[HSE06 on r²SCAN geometries] melt-quenched amorphous InGaZnO4 (quench rate 3 K/ps), Zn atom (bonded to 4 O; 3.52 Å from the defect) at interstitial H (charge -1; as H on metal; nearest metals Ga at 1.6 Å, In at 2.1 Å, Zn at 2.6 Å, Zn at 3.2 Å and Zn at 3.3 Å) (remark: such values missed their lab check; a learned potential made the glass; usually not the lowest form at this charge; includes a lasting rearrangement of the glass): ⁶⁷Zn C_Q = -22.9 MHz